Computed values

With PBEsol on HSE06 geometries, we obtain for the point defect W_Hf in ferroelectric orthorhombic HfO₂ (charge -1, spin 3/2, about C1 symmetry) (remark: the electron may be partly the host's own) a total spin-up minus spin-down population of the Hf atoms of 0.24 electrons, a total spin-up minus spin-down population of the O atoms of 0.72 electrons and a total spin-up minus spin-down population of the W atoms of 2.04 electrons.